DFT results

crystal	system	theory	remark	result
interstitial H in amorphous InGaZnO4 of low density (5.24 g/cm³)	168-atom sample no. 4	r²SCAN	a learned potential made the glass; the activation energy is too high, to judge by measurements	E$_m$ (long-range, from the deepest site), q = +1 1.28 eV
adsorbate-free MgO(100)	reaction Mg* + HCOOH(g) → Mg(HCOO)* + H* (on O) at a top Mg atom (originally bonded to 5 O), 1.41 nm² cell	rev-vdW-DF2//r2SCAN+rVV10	not checked against measurements	ΔE of ligand uptake -1.38 eV